Computed values

formula	space group	theory	result	expt.
orthorhombic CsRbGa2As2O7	Imm2	r2SCAN shifted to the HSE06 gap	index of refraction along a at a wavelength of 589 nm 1.74; index of refraction along b at a wavelength of 589 nm 1.70; refractive index n in the crystallographic c direction at λ = 589 nm 1.75	-
6H-B Ba3NiSb2O9	-	r2SCAN+U shifted to the HSE06 gap	ordinary index no at 589 nm (E ⊥ c) 2.05; refractive index n in the crystallographic c direction at λ = 589 nm 2.10	-
tetragonal Rb2PdCl4	P4/mmm	r2SCAN+rVV10 shifted to the HSE06 gap	ordinary index no at 589 nm (E ⊥ c) 1.80; refractive index n in the crystallographic c direction at λ = 589 nm 1.59	refractive index 1.715 (at 589 nm, in the basal plane), refractive index 1.533 (at 589 nm, along c)
monoclinic C16H13ClN2O3	Cc	r2SCAN+rVV10 shifted to the HSE06 gap	index of refraction at 589 nm almost perpendicular to the ab-plane 1.94; index of refraction along b at a wavelength of 589 nm 2.12; 589 nm refractive index along an indicatrix axis inclined at 3° to a 2.13	-
monoclinic KHgCoCl6	C2	r2SCAN+U+rVV10 shifted to the HSE06 gap	589 nm refractive index for polarization 27° off the c-axis 1.76; index of refraction along b at a wavelength of 589 nm 1.92; 589 nm refractive index along an indicatrix axis inclined at 44° to a 2.03	-
rhombohedral Bi2PoSe2	R3m	r2SCAN+rVV10 shifted to the HSE06 gap	ordinary index no at 589 nm (E ⊥ c) 6.59; refractive index n in the crystallographic c direction at λ = 589 nm 6.09	-
monoclinic Sr(N3)F	P21/m	r2SCAN shifted to the HSE06 gap	589 nm refractive index for polarization 25° off the c-axis 1.52; index of refraction along b at a wavelength of 589 nm 1.54; 589 nm refractive index along an indicatrix axis inclined at 15° to a 2.28	-
C14H14N4O4	P-1	r2SCAN+rVV10 shifted to the HSE06 gap	589 nm refractive index along an indicatrix axis inclined at 49° to a 1.53; refractive index at 589 nm in a direction 45° from the b axis 1.86; 589 nm refractive index along an indicatrix axis inclined at 43° to a 2.10	-
rhombohedral CoGaV3Se8	R3m	r2SCAN shifted to the HSE06 gap	ordinary index no at 589 nm (E ⊥ c) 4.00; refractive index n in the crystallographic c direction at λ = 589 nm 3.93	-
monoclinic AgPdF4	C2/m	r2SCAN shifted to the HSE06 gap	589 nm refractive index for polarization 10° off the c-axis 2.60; 589 nm refractive index along an indicatrix axis inclined at 12° to a 3.69; refractive index at 589 nm in a direction 6° from the b axis 4.68	-
monoclinic Rb2UPu2Se6	C2/m	r2SCAN+rVV10 shifted to the HSE06 gap	index of refraction at 589 nm almost perpendicular to the ab-plane 2.16; 589 nm refractive index along an indicatrix axis inclined at 4° to a 3.16; index of refraction along b at a wavelength of 589 nm 3.49	-
rhombohedral RbPmSe2	R-3m	r2SCAN+rVV10 shifted to the HSE06 gap	ordinary index no at 589 nm (E ⊥ c) 2.48; refractive index n in the crystallographic c direction at λ = 589 nm 2.31	-
monoclinic LaPuNIBr2	C2/m	r2SCAN+rVV10 shifted to the HSE06 gap	index of refraction at 589 nm almost perpendicular to the ab-plane 2.23; 589 nm refractive index along an indicatrix axis inclined at 8° to a 2.28; index of refraction along b at a wavelength of 589 nm 2.33	-
tetragonal Ba5Au2O8	I4/mmm	r2SCAN shifted to the HSE06 gap	ordinary index no at 589 nm (E ⊥ c) 2.26; refractive index n in the crystallographic c direction at λ = 589 nm 2.01	-
triclinic C10H13BiCl2O2	P-1	r2SCAN+rVV10 shifted to the HSE06 gap	589 nm refractive index along an indicatrix axis inclined at 43° to a 1.79; refractive index at 589 nm in a direction 53° from the b axis 1.90; 589 nm refractive index for polarization 38° off the c-axis 1.91	-
monoclinic V2O3(SO4)2	P21/c	r2SCAN shifted to the HSE06 gap	index of refraction along a at a wavelength of 589 nm 1.90; index of refraction along b at a wavelength of 589 nm 1.96; RI (λ = 589 nm, ⊥ ab plane) 1.98	-
CsRb2CaBr5	Immm	r2SCAN+rVV10 shifted to the HSE06 gap	index of refraction along a at a wavelength of 589 nm 1.68; index of refraction along b at a wavelength of 589 nm 1.67; refractive index n in the crystallographic c direction at λ = 589 nm 1.68	-
monoclinic Ga2Te5	Cc	r2SCAN+rVV10 shifted to the HSE06 gap	index of refraction along b at a wavelength of 589 nm 3.64; 589 nm refractive index along an indicatrix axis inclined at 12° to a 5.07; 589 nm refractive index for polarization 12° off the c-axis 4.98	-
trigonal InPuSnBr6	P-31c	r2SCAN+rVV10 shifted to the HSE06 gap	ordinary index no at 589 nm (E ⊥ c) 2.12; refractive index n in the crystallographic c direction at λ = 589 nm 2.06	-
monoclinic Na2PaSnTe4	P2/m	r2SCAN+rVV10 shifted to the HSE06 gap	index of refraction along b at a wavelength of 589 nm 2.38; index of refraction for 589 nm light polarized perpendicular to the bc-plane 2.81; refractive index n in the crystallographic c direction at λ = 589 nm 3.43	-
monoclinic Na2NpPuN4	P2/m	r2SCAN shifted to the HSE06 gap	refractive index at 589 nm for light polarized almost perpendicular to the bc plane 2.49; 589 nm refractive index for polarization 3° off the c-axis 3.49; index of refraction along b at a wavelength of 589 nm 3.55	-
trigonal LiAgPtF6	P-31c	r2SCAN shifted to the HSE06 gap	ordinary index no at 589 nm (E ⊥ c) 1.81; refractive index n in the crystallographic c direction at λ = 589 nm 1.84	-
monoclinic Cs2Na2PuS4	C2/m	r2SCAN+rVV10 shifted to the HSE06 gap	589 nm refractive index for polarization 8° off the c-axis 2.18; refractive index at 589 nm in a direction 21° from the b axis 2.46; 589 nm refractive index along an indicatrix axis inclined at 35° to a 2.52	-
rhombohedral Na4TlY3O8	R-3m	r2SCAN shifted to the HSE06 gap	ordinary index no at 589 nm (E ⊥ c) 2.00; refractive index n in the crystallographic c direction at λ = 589 nm 1.88	-
triclinic C4H6F4Li2N2O11S4	P-1	r2SCAN+rVV10 shifted to the HSE06 gap	589 nm refractive index for polarization 52° off the c-axis 1.51; refractive index at 589 nm in a direction 49° from the b axis 1.55; 589 nm refractive index along an indicatrix axis inclined at 23° to a 1.57	-
monoclinic BaCdSb	C2/m	r2SCAN+rVV10 shifted to the HSE06 gap	589 nm refractive index for polarization 16° off the c-axis 3.93; index of refraction along b at a wavelength of 589 nm 5.07; 589 nm refractive index along an indicatrix axis inclined at 25° to a 5.17	-
orthorhombic Sr2CuO3	Immm	r2SCAN shifted to the HSE06 gap	index of refraction along a at a wavelength of 589 nm 1.88; index of refraction along b at a wavelength of 589 nm 2.79; refractive index n in the crystallographic c direction at λ = 589 nm 2.03	-
monoclinic K2CdP2O7	C2/c	r2SCAN shifted to the HSE06 gap	589 nm refractive index for polarization 7° off the c-axis 1.62; refractive index at 589 nm for light polarized almost perpendicular to the bc plane 1.63; index of refraction along b at a wavelength of 589 nm 1.64	-
orthorhombic NaYb(CO3)2	Pmc21	r2SCAN shifted to the HSE06 gap	index of refraction along a at a wavelength of 589 nm 1.85; index of refraction along b at a wavelength of 589 nm 1.93; refractive index n in the crystallographic c direction at λ = 589 nm 1.66	-
Tl2SnS3	C2/m	r2SCAN+rVV10 shifted to the HSE06 gap	589 nm refractive index for polarization 32° off the c-axis 3.06; index of refraction along b at a wavelength of 589 nm 3.21; 589 nm refractive index along an indicatrix axis inclined at 28° to a 3.26	-
triclinic C9H8MnO8	P-1	r2SCAN+rVV10 shifted to the HSE06 gap	589 nm refractive index along an indicatrix axis inclined at 21° to a 1.61; refractive index at 589 nm in a direction 21° from the b axis 1.84; 589 nm refractive index for polarization 22° off the c-axis 1.95	-
orthorhombic PbInBr2F	Pmmn	r2SCAN shifted to the HSE06 gap + SOC	index of refraction along a at a wavelength of 589 nm 2.54; index of refraction along b at a wavelength of 589 nm 2.58; refractive index n in the crystallographic c direction at λ = 589 nm 2.36	-